| Formula | Space group | Theory | Remark | Formation energy per atom [eV/atom] |
|---|---|---|---|---|
| FeCoPt2 | Cm | vdW-DF-cx | doubtful: it includes the strain energy of another functional's geometry | -0.11 |
| Pt-Cu compound Pt4Cu | R-3m | PET-OMat-S (machine-learned potential) | - | -0.07 |
| Ag2ZnIn2S5 (silver zinc indium sulfide) | Cm | optPBE-vdW | doubtful: it includes the strain energy of another functional's geometry | -0.58 |
| HfZrSn | Pnma | GGA-PBEsol | - | -0.48 |
| Nb-V-Ru compound NbVRu2 | P4/mmm | LDA | doubtful: it includes the strain energy of another functional's geometry | -0.20 |
| RuCo3Ni2Cu2 | P-1 | GGA-PBEsol | - | 0.16 |
| Sr-Al-In compound Sr4AlIn3 | Pm | r²SCAN | - | -0.36 |
| Hf3S5Se | Cm | LDA | doubtful: it includes the strain energy of another functional's geometry | -1.63 |
| Ir2Al8Ge | C2/m | r2SCAN+SOC | doubtful: it includes the strain energy of another functional's geometry | -0.48 |
| Ce-Pt-In compound CePtIn | P-62m | GGA-PBEsol | - | -0.89 |
| Pb3CdS4 (lead cadmium sulfide) | Pm-3m | LAK | doubtful: it includes the strain energy of another functional's geometry | -0.73 |
| Rb2TeBr4I2 | I4/m | r²SCAN | - | -1.22 |